DFT results

With r²SCAN, we obtain for cadmium selenide (#186) (wurtzite structure, in tension along [2-1-10], other stresses relaxed) a smallest cadmium–selenium separation at maximum stress between atoms that were neighbours at zero strain of 2.64 Å and a d_max(Cd–Se) at peak stress over pairs that are neighbors at zero strain of 2.82 Å.